First-principles data

rhombohedral RbZn2BO3Br2 in R32; PBEsol; elastic stiffness coefficient c13: 19.97 GPa; elastic stiffness coefficient c33: 29.83 GPa; elastic stiffness coefficient c44: 6.57 GPa; Poisson's ratio (Voigt–Reuss–Hill average): 0.328; aggregate compressional wave velocity V_P: 3.838 km/s; polycrystalline transverse sound velocity: 1.942 km/s
WCo2Ni in P4/mmm; PBEsol; elastic stiffness coefficient c13: 231.7 GPa; elastic stiffness coefficient c33: 436.0 GPa; elastic stiffness coefficient c44: 187.2 GPa; Poisson's ratio (Voigt–Reuss–Hill average): 0.284; aggregate compressional wave velocity V_P: 6.118 km/s; polycrystalline transverse sound velocity: 3.358 km/s
hexagonal Al3P2As in P6_3mc; PBEsol; elastic stiffness coefficient c13: 42.25 GPa; elastic stiffness coefficient c33: 163.7 GPa; elastic stiffness coefficient c44: 34.12 GPa; Poisson's ratio (Voigt–Reuss–Hill average): 0.280; hardness (Vickers, empirical estimate): 6.347 GPa; aggregate compressional wave velocity V_P: 6.964 km/s
hexagonal TaGeSe2 in P-6m2; PBEsol; elastic stiffness coefficient c13: 25.99 GPa; elastic stiffness coefficient c33: 193.7 GPa; elastic stiffness coefficient c44: 9.34 GPa; ħω_p (directional average): 3.841 eV; Drude ħω_p (ab-plane component): 4.427 eV; intraband plasma energy for polarisation parallel to the c axis: 2.247 eV
Ca2ZnSn in P4/mmm; HSE06; elastic stiffness coefficient c13: 30.74 GPa; elastic stiffness coefficient c33: 51.96 GPa; elastic stiffness coefficient c44: 35.08 GPa; Poisson's ratio (Voigt–Reuss–Hill average): 0.237; aggregate compressional wave velocity V_P: 4.078 km/s; polycrystalline transverse sound velocity: 2.393 km/s
Na2InScS4 in P-3m1; PBEsol; elastic stiffness coefficient c13: 24.75 GPa; elastic stiffness coefficient c33: 92.14 GPa; elastic stiffness coefficient c44: 17.75 GPa; Poisson's ratio (Voigt–Reuss–Hill average): 0.276; aggregate compressional wave velocity V_P: 5.173 km/s; polycrystalline transverse sound velocity: 2.879 km/s
trigonal LuMn2O6 in P-31m; r²SCAN; elastic stiffness coefficient c13: 124.7 GPa; elastic stiffness coefficient c33: 221.0 GPa; elastic stiffness coefficient c44: 93.73 GPa; maximum local spin moment: 2.313 μ_B; Poisson's ratio (Voigt–Reuss–Hill average): 0.308; aggregate compressional wave velocity V_P: 6.638 km/s
tetragonal Pd2AgAl in P4/mmm; r²SCAN; elastic stiffness coefficient c13: 128.3 GPa; elastic stiffness coefficient c33: 178.3 GPa; elastic stiffness coefficient c44: 73.69 GPa; Poisson's ratio (Voigt–Reuss–Hill average): 0.341; aggregate compressional wave velocity V_P: 4.773 km/s; polycrystalline transverse sound velocity: 2.342 km/s
LiAgGa2Te4 in I-4; PBEsol; elastic stiffness coefficient c13: 31.84 GPa; elastic stiffness coefficient c33: 50.47 GPa; elastic stiffness coefficient c44: 20.31 GPa; Poisson's ratio (Voigt–Reuss–Hill average): 0.323; aggregate compressional wave velocity V_P: 3.286 km/s; polycrystalline transverse sound velocity: 1.679 km/s
SrRuHgH6 in R3m; PBEsol; elastic stiffness coefficient c13: 21.83 GPa; elastic stiffness coefficient c33: 45.41 GPa; elastic stiffness coefficient c44: 10.43 GPa; Poisson's ratio (Voigt–Reuss–Hill average): 0.292; aggregate compressional wave velocity V_P: 3.227 km/s; polycrystalline transverse sound velocity: 1.747 km/s
trigonal Be3Cd3S5Se in P3m1; PBEsol; elastic stiffness coefficient c13: 46.84 GPa; elastic stiffness coefficient c33: 168.9 GPa; elastic stiffness coefficient c44: 19.51 GPa; Poisson's ratio (Voigt–Reuss–Hill average): 0.333; aggregate compressional wave velocity V_P: 4.923 km/s; polycrystalline transverse sound velocity: 2.462 km/s
MgZn2F6 in P-31m; PBEsol; elastic stiffness coefficient c13: 76.47 GPa; elastic stiffness coefficient c33: 116.1 GPa; elastic stiffness coefficient c44: 53.77 GPa; Poisson's ratio (Voigt–Reuss–Hill average): 0.317; aggregate compressional wave velocity V_P: 5.891 km/s; polycrystalline transverse sound velocity: 3.048 km/s
rhombohedral BaZnInSn in R3m; PBEsol; elastic stiffness coefficient c13: 27.47 GPa; elastic stiffness coefficient c33: 46.18 GPa; elastic stiffness coefficient c44: 27.31 GPa; ħω_p (directional average): 3.643 eV; Drude ħω_p (ab-plane component): 3.859 eV; intraband plasma energy for polarisation parallel to the c axis: 3.168 eV
tetragonal Ti3Cu2Zn in P4/mmm; PBEsol; elastic stiffness coefficient c13: 129.4 GPa; elastic stiffness coefficient c33: 156.7 GPa; elastic stiffness coefficient c44: 81.24 GPa; maximum local spin moment: 0.676 μ_B; Poisson's ratio (Voigt–Reuss–Hill average): 0.364; aggregate compressional wave velocity V_P: 5.434 km/s
tetragonal PtAg3 in P4/mmm; PBEsol; elastic stiffness coefficient c13: 131.4 GPa; elastic stiffness coefficient c33: 177.5 GPa; elastic stiffness coefficient c44: 61.05 GPa; Poisson's ratio (Voigt–Reuss–Hill average): 0.368; aggregate compressional wave velocity V_P: 3.947 km/s; polycrystalline transverse sound velocity: 1.803 km/s
rhombohedral ordered Hf0.5Zr0.5RhSb in R3m; PBEsol; elastic stiffness coefficient c13: 106.2 GPa; elastic stiffness coefficient c33: 251.2 GPa; elastic stiffness coefficient c44: 67.42 GPa; Poisson's ratio (Voigt–Reuss–Hill average): 0.305; aggregate compressional wave velocity V_P: 5.017 km/s; polycrystalline transverse sound velocity: 2.659 km/s
CsKAg2Te2 in P-3m1; PBEsol; elastic stiffness coefficient c13: 11.41 GPa; elastic stiffness coefficient c33: 26.69 GPa; elastic stiffness coefficient c44: 12.05 GPa; Poisson's ratio (Voigt–Reuss–Hill average): 0.258; aggregate compressional wave velocity V_P: 2.994 km/s; polycrystalline transverse sound velocity: 1.710 km/s
tetragonal MoPd3 in I4/mmm; r²SCAN; elastic stiffness coefficient c13: 180.4 GPa; elastic stiffness coefficient c33: 321.3 GPa; elastic stiffness coefficient c44: 127.2 GPa; Poisson's ratio (Voigt–Reuss–Hill average): 0.319; aggregate compressional wave velocity V_P: 5.542 km/s; polycrystalline transverse sound velocity: 2.858 km/s
trigonal Sr3SSe2 in P-3m1; PBEsol; elastic stiffness coefficient c13: 32.53 GPa; elastic stiffness coefficient c33: 78.16 GPa; elastic stiffness coefficient c44: 39.53 GPa; Poisson's ratio (Voigt–Reuss–Hill average): 0.234; aggregate compressional wave velocity V_P: 4.517 km/s; polycrystalline transverse sound velocity: 2.660 km/s
LiAgIn2Te4 in I-4; PBEsol; elastic stiffness coefficient c13: 28.59 GPa; elastic stiffness coefficient c33: 44.90 GPa; elastic stiffness coefficient c44: 16.55 GPa; Poisson's ratio (Voigt–Reuss–Hill average): 0.338; aggregate compressional wave velocity V_P: 3.021 km/s; polycrystalline transverse sound velocity: 1.496 km/s
tetragonal PdAu2Zn in P4mm; PBEsol; elastic stiffness coefficient c13: 159.1 GPa; elastic stiffness coefficient c33: 177.6 GPa; elastic stiffness coefficient c44: 57.21 GPa; ħω_p (directional average): 7.118 eV; Drude ħω_p (ab-plane component): 6.698 eV; intraband plasma energy for polarisation parallel to the c axis: 7.891 eV
tetragonal Ba3AlO4F in I4/mcm; PBEsol; elastic stiffness coefficient c13: 62.64 GPa; elastic stiffness coefficient c33: 158.0 GPa; elastic stiffness coefficient c44: 50.41 GPa; Poisson's ratio (Voigt–Reuss–Hill average): 0.296; aggregate compressional wave velocity V_P: 4.914 km/s; polycrystalline transverse sound velocity: 2.646 km/s
rhombohedral LaSc2Ga2N5 in R-3m; PBEsol; elastic stiffness coefficient c13: 105.7 GPa; elastic stiffness coefficient c33: 372.4 GPa; elastic stiffness coefficient c44: 57.61 GPa; Poisson's ratio (Voigt–Reuss–Hill average): 0.359; aggregate compressional wave velocity V_P: 6.484 km/s; polycrystalline transverse sound velocity: 3.044 km/s
trigonal IrSF in P3m1; PBEsol+D3(BJ)-ATM+SOC; elastic stiffness coefficient c13: 35.63 GPa; elastic stiffness coefficient c33: 46.00 GPa; elastic stiffness coefficient c44: 23.32 GPa; Poisson's ratio (Voigt–Reuss–Hill average): 0.260